Calculated properties

We ran PBE+D3(BJ) on BaHg in Pm-3m and found that its density of states within about 0.4 eV of the Fermi level is 0.753 states/eV per atom.
We ran PW91 on the (110) surface plane of tetragonal chromium disilicide in I4/mmm (thickness t = 10.9 Å) (remark: doubtful: it includes the strain energy of another functional's geometry) and found that its surface energy is 2.07 J/m2.
We ran BLYP+D3 on the (11-20) surface plane of trigonal Zn2SSe in P3m1 (thickness t = 9.6 Å) and found that its electron affinity is 2.97 eV.
When a silicon dopant on a boron site in monoclinic GaAl2BAs4 in Pm (1 of 4 replaced) is calculated with rSCAN (remark: doubtful: the moment doesn't fit the electron count, so bands are partly filled on this k-mesh), the net spin moment of the cell is 0.731 μB and the largest spin moment on one atom is 0.096 μB.
When the (11-20) surface plane of trigonal HfSiC2 in P3m1 (thickness t = 8.3 Å) is calculated with DFT (PBE), the theoretical smallest direct gap is 0.786 eV.
We ran rev-vdW-DF2 on a two-dimensional (2D) nanosheet of monoclinic HfSSe in Cm (1L) and found that its ionization potential is 5.91 eV.
When the (010) surface of GaAl2P2As in Imm2 (3.9 Å film) is calculated with r2SCAN+D3(BJ), the surface energy is 0.87 J/m2.
We ran MACE-MPA-0 (machine-learned potential) on a neutral silicon antisite on the carbon site (site 5 of 5) in rhombohedral TaSi4C5 in R3m (40-site supercell, all Δμ = 0 relative to the elemental phases) and found that its formation energy is 3.14 eV.